With r2SCAN meta-GGA, we obtain for Sr2CuO2Se (space group P4/mmm) an E_f of -2.08 eV/atom.

With r2SCANh, we obtain for 3R-copper scandium oxide an E_f of -2.64 eV/atom.

With r2SCAN+U, we obtain for ilmenite-type MnSnO3 (space group R-3) an E_f of -1.98 eV/atom.

Calculations on LaNiIn4 (space group Cmcm) with r2SCAN meta-GGA yield an E_f of -0.49 eV/atom.

With rev-vdW-DF2, we obtain for Bi2GeS4 (space group R-3m) an E_f of -0.36 eV/atom.

Calculations on aluminum sulfide (Al2S3) (space group Cc) with r2SCAN+rVV10 yield an E_f of -1.24 eV/atom. Experimentally, Al2S3 (P61) has a formation enthalpy of -724 kJ/mol (single crystal, 298 K).

Calculations on Sc2TeSe2 (space group Fddd) with r2SCAN meta-GGA yield an E_f of -1.78 eV/atom.

With r2SCAN+rVV10, we obtain for SrPrMgRuO6 (space group Pc) an E_f of -2.73 eV/atom.

Calculations on L12 Fe3Ge with r2SCAN meta-GGA yield an E_f of -0.08 eV/atom.

Calculations on LiCoMnO4 (space group Imma) with r2SCAN meta-GGA yield an E_f of -1.92 eV/atom.

Calculations on Ga8SbAs7 (space group F-43m) with r2SCAN+rVV10 yield an E_f of -0.39 eV/atom.

With DFT (PBEsol), we obtain for Zr3V4Fe2 (space group P-1) an E_f of -0.17 eV/atom.